[SevenNet-l3i5 (machine-learned potential)] Co₄InPb₃Sn₄ in Amm2: polycrystalline transverse sound velocity = 1.343 km s⁻¹, Debye temperature ΘD from the average sound velocity = 166.9 K
[PET-OMAD-S (machine-learned potential)] Ag₅As₂NaS₈ in Pm: polycrystalline transverse sound velocity = 1.643 km s⁻¹, Debye temperature ΘD from the average sound velocity = 195.9 K
[PBEsol] Co₂Cu₃NiW₂ in Fmmm: polycrystalline transverse sound velocity = 1.560 km s⁻¹, Debye temperature ΘD from the average sound velocity = 230.8 K
[SevenNet-0 (machine-learned potential)] Co₃Fe₂MnNi₄ in Pmm2: polycrystalline transverse sound velocity = 2.664 km s⁻¹, Debye temperature ΘD from the average sound velocity = 403.6 K
[PET-OMat-S (machine-learned potential)] Co₅MnNiPd in Amm2: polycrystalline transverse sound velocity = 2.757 km s⁻¹, Debye temperature ΘD from the average sound velocity = 403.0 K
[PET-OMat-S (machine-learned potential)] C₂Cr₄La₃LuSi₄ in Amm2: polycrystalline transverse sound velocity = 3.037 km s⁻¹, Debye temperature ΘD from the average sound velocity = 381.5 K
[MACE-MPA-0 (machine-learned potential)] Mn8P2Sb5As in Cm (remark: doubtful): polycrystalline transverse sound velocity = 2.377 km s⁻¹, Debye temperature ΘD from the average sound velocity = 301.2 K
[r²SCAN+D3(BJ)] Pt3S3TeSe2 in Cm: polycrystalline transverse sound velocity = 1.935 km s⁻¹, Debye temperature ΘD from the average sound velocity = 231.5 K
[PET-OMat-S (machine-learned potential)] CoGa₅LaNi in Imm2: polycrystalline transverse sound velocity = 2.394 km s⁻¹, Debye temperature ΘD from the average sound velocity = 307.5 K
[PET-OMAD-S (machine-learned potential)] AlHf₆In₃Ti₆ in Fmm2: polycrystalline transverse sound velocity = 2.172 km s⁻¹, Debye temperature ΘD from the average sound velocity = 270.6 K
[MACE-MPA-0 (machine-learned potential)] Co₂SSb₂Te in P2₁: polycrystalline transverse sound velocity = 2.643 km s⁻¹, Debye temperature ΘD from the average sound velocity = 327.5 K
[SevenNet-0 (machine-learned potential)] BeCd₂Hg₂S₅ in P1: polycrystalline transverse sound velocity = 1.818 km s⁻¹, Debye temperature ΘD from the average sound velocity = 212.3 K